{"compound": "NiAl", "space_group": "P4/mmm", "method": "MACE-MPA-0 (machine-learned potential)", "remark": "doubtful: the cell and its end members may not have kept one structure", "alloy formation energy referenced to the Fm-3m phases of nickel and aluminum [meV atom⁻¹]": -659.3}